{"compound": "CrV₂S₄", "space_group": "C2/m", "method": "Meep, on r2SCAN", "wire-grid polarizer extinction ratio at 248 nm [dB]": 35.8, "transmittance of the wire-grid polariser at a wavelength of 248 nm [%]": 43}
{"compound": "GdScO3", "space_group": "Pnma", "method": "Boltzmann equation in r2SCAN", "off-diagonal share of κ_lat at 300 K with the r2SCAN meta-GGA [%]": 10.83, "mode-averaged phonon linewidth normalized by frequency at 300 K with the r2SCAN meta-GGA [%]": 2.9}